{"compound": "SrRhPF", "space_group": "P4/nmm", "method": "r2SCAN", "unit-cell parameter a [Å]": 4.043, "cell length c [Å]": 8.582}
{"compound": "La3NTe3", "space_group": "C2/m", "system": "phosphorus-for-nitrogen substitution, 1 in every 4 substituted", "method": "PBEsol", "ΔE_sub [eV]": 2.29}
{"compound": "(11-20)-oriented KCaBiI6 surface", "space_group": "P312", "system": "film thickness 7.9 Å", "method": "PBEsol", "electron affinity (EA) [eV]": 4.05}
{"compound": "NbMo2ReS8", "space_group": "Pmm2", "system": "neutral molybdenum self-interstitial, cell size N_atoms = 24", "method": "EV93", "remark": "doubtful: the cells may differ in a second way, such as a distortion that only some of them made, so their differences needn't come from the stated change", "mean density of states in a window of roughly ±0.4 eV centred on EF [states/eV per atom]": 0.348}
{"compound": "Li4SrAs2", "space_group": "R-3m", "system": "sulfur-for-arsenic substitution, 1 in every 14 substituted", "method": "TASK", "remark": "doubtful", "M_tot per cell [μ_B]": 0.250, "maximum local spin moment [μ_B]": 0.005}
{"compound": "Sc2Se3", "space_group": "P21/m", "system": "(010) surface, 3.8 Å film", "method": "mBEEF", "electron affinity (EA) [eV]": 4.33}
{"compound": "Ba3YHf2O9", "space_group": "P-3m1", "method": "r2SCAN", "unit-cell parameter a [Å]": 6.018, "cell length c [Å]": 7.386}
{"compound": "Ba2MgAu6Si", "space_group": "R-3m", "method": "PET-OMAD-S (machine-learned potential)", "mean atomic volume [Å³/atom]": 23.9}
{"compound": "Li2HfTeO6", "space_group": "R3", "method": "HSE06", "unit-cell parameter a [Å]": 5.150, "cell length c [Å]": 13.81, "measured": "a = 5.164, c = 13.782 Å (X-ray diffraction)"}
{"compound": "TiCuAu8", "space_group": "C2/m", "method": "LDA", "remark": "doubtful: it includes the strain energy of another functional's geometry", "mixing enthalpy with respect to C2/m TiAu9 and C2/m TiCu9 [meV per atom]": -15.64}
{"compound": "L12 PtNi3", "space_group": "Pm-3m", "method": "r2SCAN", "mean density of states in a window of roughly ±0.4 eV centred on EF [states/eV per atom]": 1.139, "spin polarisation of the electronic states near the Fermi level [%]": -72.08, "maximum local spin moment [μ_B]": 0.879}
{"compound": "KPO2F2", "space_group": "Pnma", "system": "neutral vacancy on the phosphorus sublattice, supercell size: 24 atoms, reference: pure elements", "method": "HSE06", "formation enthalpy [eV]": 10.66}
{"compound": "Mg4Cu2Zn", "space_group": "R-3m", "method": "PBEsol", "remark": "without LO-TO splitting", "highest optical phonon frequency at Γ [cm^-1]": 279}
{"compound": "LiH3N3C3O3Cl", "space_group": "R3m", "system": "neutral vacancy on the hydrogen sublattice, supercell size: 28 atoms, reference: pure elements", "method": "HSE06", "formation enthalpy [eV]": 3.11}
{"compound": "WN2", "space_group": "Fd-3m", "method": "LC-ωPBE", "computed largest Eg near the Fermi energy [eV]": 5.736, "computed ε(lowest unoccupied) − ε(highest occupied) [eV]": 5.736}
{"compound": "orthorhombic SiS2", "system": "lithium-for-silicon substitution, 1 in every 12 substituted", "method": "r2SCAN", "remark": "doubtful: it includes the strain energy of another functional's geometry", "ΔE_sub [eV]": 2.13}
{"compound": "CuMn2InSe4", "space_group": "I-42m", "system": "neutral O interstitial, 32-atom cell", "method": "HSE06", "computed largest Eg near the Fermi energy [eV]": 0.355, "computed ε(lowest unoccupied) − ε(highest occupied) [eV]": 0.355, "M_tot per cell [μ_B]": 0.000, "maximum local spin moment [μ_B]": 4.399}
{"compound": "HfVO4", "space_group": "P21/c", "system": "(001) surface, 14.6 Å film", "method": "r2SCAN", "γ_surf [J m⁻²]": 1.04}
{"compound": "ScIn2Hf4N7", "space_group": "C2/m", "system": "neutral vacancy on the hafnium sublattice (site 1 of 2), supercell size: 28 atoms, reference: pure elements", "method": "MACE-MPA-0 (machine-learned potential)", "formation enthalpy [eV]": 1.46}
{"compound": "Hf2TiSe2Te4", "system": "sheet", "method": "r2SCAN", "mean density of states in a window of roughly ±0.4 eV centred on EF [states/eV per atom]": 0.230}
{"compound": "Mg6ZrSc7", "space_group": "Amm2", "method": "PBEsol", "formation energy [eV atom⁻¹]": -0.03}
{"compound": "GdOCl", "space_group": "P4/nmm", "system": "sulfur-for-chlorine substitution, 1 in every 8 substituted", "method": "SOGGA", "M_tot per cell [μ_B]": 57, "maximum local spin moment [μ_B]": 6.788}
{"compound": "AgAu3Cd2O8", "space_group": "P-1", "method": "HSE06", "mixing enthalpy with respect to I41/a Ag2CdO4 and I41/a Au2CdO4 [meV per atom]": -2.769}
{"compound": "CdSnO3", "space_group": "R3c", "method": "HSE06", "elastic stiffness coefficient c44 [GPa]": 80.74, "νH": 0.301, "longitudinal wave velocity of the polycrystalline aggregate [km/s]": 6.178, "transverse wave speed cT in a polycrystalline solid [km/s]": 3.296, "Debye temperature ΘD from the average sound velocity [K]": 474.4, "measured": "CdSnO3 (perovskite structure, Pnma): longitudinal speed of sound = 6.33 km/s (polycrystal), transverse speed of sound = 3.38 km/s (polycrystal)"}